Simulation summary

Task: estimate the DFT (PBEsol) result for the (100) surface of tetragonal BaNiSi (P4/nmm, #129) (12.0 Å film).
Answer: D(E) averaged from about 0.2 eV below to about 0.2 eV above E_F 0.801 states/eV per atom

Task: estimate the HSE12 result for the (10-10) surface of hexagonal CaPd2Sn (P6_3/mmc, #194) (3.9 Å film) (remark: doubtful).
Answer: D(E) averaged from about 0.2 eV below to about 0.2 eV above E_F 0.383 states/eV per atom

Task: estimate the DFT (PBEsol) result for the (001) surface of orthorhombic MgSc6Ir5 (Immm, #71) (20.6 Å film).
Answer: D(E) averaged from about 0.2 eV below to about 0.2 eV above E_F 0.554 states/eV per atom

Q: What does mBEEF give for the (001) surface of Ca3Mg2In2 (Immm) (10.5 Å film)?
A: The D(E) averaged from about 0.2 eV below to about 0.2 eV above E_F is 0.593 states/eV per atom.